DFT results

| compound | symmetry | system | method | result |
|---|---|---|---|---|
| MnBi<sub>2</sub>S<sub>4</sub> | - | two-dimensional structure | revTPSS | net magnetization 0.71 μB per atom |
| WSb<sub>2</sub> | Pnnm | - | DFT-r2SCAN | mean density of states in a window of roughly ±0.2 eV centred on E<sub>F</sub> 0.710 states/eV per atom |
| GaAlAsSb | P3m1 | +2% isotropic strain within the (0001) plane | PET-OMAD-S (machine-learned potential) | strain energy per atom 7.655 meV per atom; average of the two in-plane principal stresses (tension taken as positive) 2.346 GPa |
| HfZr3S8 | I-42m | - | DFT-PBE | density 4.697 g cm⁻³; average nearest-neighbor distance ⟨d<sub>NN</sub>⟩ 2.520 Å; lattice parameter a 6.241 Å; c-axis lattice parameter 12.86 Å; average of the 2 shortest interatomic distances from the S site 2.552 Å |
| Hf<sub>4</sub>WC<sub>5</sub> | R-3m | +2.4% axial strain in the [0001] direction | PET-MAD-S 1.6 (machine-learned potential) | cell volume per atom 12.1 Å³/atom |
| YScGaN3 | P3m1 | - | DFT-PBEsol | m<sub>h</sub>* (harmonic average over directions) 0.625 m₀; modulus of rigidity (Hill average) 80.10 GPa; Hill Young's modulus E<sub>H</sub> 211.3 GPa; elastic tensor component C<sub>11</sub> 347.2 GPa; elastic tensor component C<sub>12</sub> 140.1 GPa |
| GeSe | - | two-dimensional structure, +3% in-plane biaxial strain | DFT-PBEsol | minimum optical phonon frequency ω<sub>min</sub> at the Γ point (imaginary modes negative) 66.57 cm⁻¹ |
| EuLa<sub>3</sub>Pt<sub>5</sub>As<sub>8</sub> | Amm2 | - | PBE+U | E<sub>f</sub> -0.84 eV per atom |